Task: estimate the DFT (r2SCAN) result for BeSiO3 (Ibam).
Answer: electron density of states mass 0.51 m_e, effective density of conduction states at 300 K 9.2e+18 per cm³, distance to the next conduction band 2.61 eV, hole mass 2.3 m_e, hole density of states mass 2.3 m_e and effective density of valence states at 300 K 9e+19 per cm³

Task: estimate the r2SCAN+U+rVV10 result for CsMnCl4 (C2/m).
Answer: electron density of states mass 11 m_e, effective density of conduction states at 300 K 9.3e+20 per cm³, distance to the next conduction band of its spin 0.02 eV, hole mass 8.8 m_e, hole density of states mass 8.0 m_e and effective density of valence states at 300 K 5.7e+20 per cm³

Q: What does r2SCAN+U+rVV10 give for Rb3K3CrCl8 (C2/m)?
A: The electron density of states mass is 5.8 m_e, the effective density of conduction states at 300 K is 3.5e+20 per cm³, the distance to the next conduction band of its spin is 1.13 eV, the distance to the conduction bottom of the other spin is 1.34 eV, the hole mass is 40 m_e and the hole density of states mass is 9.6 m_e.

Task: estimate the DFT (r2SCAN) result for LaGdCu2O4 (P-3m1).
Answer: electron density of states mass 2.4 m_e, effective density of conduction states at 300 K 9.3e+19 per cm³, distance to the next conduction band of its spin 0.00 eV, hole mass 4.7 m_e, hole density of states mass 7.3 m_e and effective density of valence states at 300 K 4.9e+20 per cm³

Task: estimate the DFT (r2SCAN) result for Li2CuF5 (C2/c).
Answer: electron density of states mass 17 m_e, effective density of conduction states at 300 K 1.7e+21 per cm³, distance to the next conduction band of its spin 0.00 eV, hole mass 25 m_e, hole density of states mass 16 m_e and effective density of valence states at 300 K 1.6e+21 per cm³

Q: What does DFT (r2SCAN) give for KAg2Be2F7 (R32)?
A: The electron density of states mass is 0.95 m_e, the effective density of conduction states at 300 K is 2.3e+19 per cm³, the distance to the next conduction band is 4.33 eV, the hole mass is 31 m_e, the hole density of states mass is 31 m_e and the effective density of valence states at 300 K is 4.4e+21 per cm³.

Task: estimate the DFT (r2SCAN) result for Ag3Mg2RuO6 (C2/m).
Answer: electron density of states mass 3.4 m_e, effective density of conduction states at 300 K 1.6e+20 per cm³, distance to the next conduction band of its spin 0.02 eV, hole mass 2.0 m_e, hole density of states mass 3.1 m_e and effective density of valence states at 300 K 1.3e+20 per cm³

Task: estimate the r2SCAN+rVV10 result for InPTe4 (P-42c).
Answer: electron density of states mass 0.50 m_e, effective density of conduction states at 300 K 9e+18 per cm³, distance to the next conduction band 1.35 eV, hole mass 1.3 m_e, hole density of states mass 2.8 m_e and effective density of valence states at 300 K 1.2e+20 per cm³

Task: estimate the r2SCAN+rVV10 result for Ba2SnS5 (P21/c).
Answer: electron density of states mass 2.5 m_e, effective density of conduction states at 300 K 9.7e+19 per cm³, distance to the next conduction band 0.00 eV, hole mass 6.1 m_e, hole density of states mass 6.3 m_e and effective density of valence states at 300 K 4e+20 per cm³

Task: estimate the DFT (r2SCAN) result for YSc2IO8 (Cmmm).
Answer: electron density of states mass 0.84 m_e, effective density of conduction states at 300 K 1.9e+19 per cm³, distance to the next conduction band 2.74 eV, hole mass 1.1 m_e, hole density of states mass 4.9 m_e and effective density of valence states at 300 K 2.7e+20 per cm³

Q: What does r2SCAN+rVV10 give for GeTeBr (C2/m)?
A: The electron density of states mass is 0.52 m_e, the effective density of conduction states at 300 K is 9.5e+18 per cm³, the distance to the next conduction band is 0.67 eV, the hole mass is 0.38 m_e, the hole density of states mass is 2.0 m_e and the effective density of valence states at 300 K is 6.8e+19 per cm³.

Task: estimate the DFT (r2SCAN) result for CuInSeS (Cc).
Answer: electron density of states mass 0.069 m_e, effective density of conduction states at 300 K 4.5e+17 per cm³, distance to the next conduction band 1.80 eV, hole mass 0.88 m_e, hole density of states mass 1.6 m_e and effective density of valence states at 300 K 4.9e+19 per cm³

Q: What does r2SCAN+rVV10 give for Ba3O2Cl2 (C2/m)?
A: The electron density of states mass is 0.48 m_e, the effective density of conduction states at 300 K is 8.3e+18 per cm³, the distance to the next conduction band is 0.22 eV, the hole mass is 4.6 m_e, the hole density of states mass is 12 m_e and the effective density of valence states at 300 K is 1e+21 per cm³.

Task: estimate the r2SCAN+rVV10 result for Li2NpSnBr8 (P-1).
Answer: electron density of states mass 13 m_e, effective density of conduction states at 300 K 1.2e+21 per cm³, distance to the next conduction band of its spin 0.00 eV, distance to the conduction bottom of the other spin 0.61 eV, hole mass 1.2 m_e and hole density of states mass 1.2 m_e

Q: What does DFT (r2SCAN) give for Na2Ag2CuCl6 (C2/m)?
A: The electron density of states mass is 7.3 m_e, the effective density of conduction states at 300 K is 5e+20 per cm³, the distance to the next conduction band of its spin is 2.80 eV, the hole mass is 2.3 m_e, the hole density of states mass is 4.2 m_e and the effective density of valence states at 300 K is 2.2e+20 per cm³.

Task: estimate the r2SCAN+rVV10 result for C6H4N2S3 (Cc).
Answer: electron density of states mass 6.6 m_e, effective density of conduction states at 300 K 4.3e+20 per cm³, distance to the next conduction band 0.00 eV, hole mass 9.6 m_e, hole density of states mass 13 m_e and effective density of valence states at 300 K 1.2e+21 per cm³